## SiAsTe<sub>3</sub> (#148)
GW (G₀W₀@r2SCAN) results
theoretical band gap: 1.05 eV

## CaNiAl<sub>5</sub> (#123)
r²SCAN results
average partial charge on calcium by Bader partitioning: 1.13 e
average partial charge on nickel by Bader partitioning: -3.44 e
average partial charge on aluminum by Bader partitioning: 0.46 e

## Sc<sub>6</sub>P<sub>2</sub>TeSe<sub>3</sub> (#12)
r²SCAN results
absorptive part of the interband relative permittivity at 3 eV: 6.0
absorptive part of the interband relative permittivity at 5 eV: 9.4

## Ga<sub>2</sub>Se<sub>2</sub>S (#44)
r2SCAN+rVV10 results
atomic volume: 23.7 Å^3/atom

## alpha-Na<sub>2</sub>CuP<sub>2</sub>O<sub>7</sub>
HSE results
theoretical direct band gap: 4.44 eV

## YPdZnGe<sub>2</sub> (#119)
r²SCAN results
free-carrier plasma frequency: 4.36 eV
Fermi velocity v<sub>F</sub> (rms): 8.21 ×10⁵ m/s
ρ·λ: 21.7 ×10⁻¹⁶ Ω m²
ω<sub>p</sub>,min: 3.87 eV
highest plasma frequency ω<sub>p</sub> in any direction: 4.58 eV
ρ<sub>0λ</sub> along the best axis: 20.7 ×10⁻¹⁶ Ω m²

## ScZrCo<sub>2</sub> (#123)
r²SCAN results
d ln μ/d ln V of the magnetic moment μ: 1.65
bulk modulus: 121 GPa

## Cs<sub>2</sub>La<sub>10</sub>Co<sub>2</sub>I<sub>17</sub> (#12)
r2SCAN+rVV10 results
b-axis hole mass m<sub>h</sub>,b: 2.7 mₑ
hole effective mass along [100]: 4.7 mₑ

## langasite-type Sr<sub>3</sub>Fe<sub>3</sub>NbSi<sub>2</sub>O<sub>14</sub>
r2SCAN+U results
saturation magnetisation μ_0M_s: 0.19 T

## C24H16CuF6O4 (P-1)
r2SCAN+rVV10 results
number of electrons in occupied 2p states per O atom: 4.7
band center ε_2p − E<sub>VBM</sub> of occupied O states: -4.54 eV
number of electrons in occupied 2p states per F atom: 5.1
band center ε_2p − E<sub>VBM</sub> of occupied F states: -6.76 eV

## MnNi<sub>3</sub>Pt<sub>4</sub> (#51)
r²SCAN results
total magnetic moment per atom: 0.98 μB per atom

## C6H15NO4 (P-3)
r2SCAN+rVV10 results
shortest H–O distance: 0.99 angstrom
shortest C–H distance: 1.09 angstrom
shortest O–N distance: 1.39 angstrom

## Tl<sub>2</sub>SrBr<sub>4</sub> (#12)
r2SCAN+rVV10 results
electric field gradient V<sub>zz</sub> at Tl: 4.35 ×10²¹ V/m²
(V<sub>xx</sub> − V<sub>yy</sub>)/V<sub>zz</sub> at the Tl site: 0.06
electric field gradient V<sub>zz</sub> at Sr: 3.56 ×10²¹ V/m²
(V<sub>xx</sub> − V<sub>yy</sub>)/V<sub>zz</sub> at the Sr site: 0.05
unsigned quadrupole coupling constant (QCC) of Sr: 26.2 MHz
highest-frequency Sr NQR line: 4.37 MHz

## C<sub>18</sub>H<sub>13</sub>AuFP (#2)
HSE results
theoretical band gap: 3.81 eV

## Ti<sub>3</sub>Ta<sub>3</sub>Pt<sub>2</sub> (#155)
r²SCAN results
reflectance (λ = 450 nm): 62 %
reflectance (λ = 550 nm): 70 %
reflectance (λ = 633 nm): 66 %
reflectance (λ = 650 nm): 67 %

## Co<sub>6</sub>RhIr (#187)
r²SCAN results
optical dielectric constant (real part, 633 nm): -5.6
imaginary part of the dielectric function at 633 nm: 38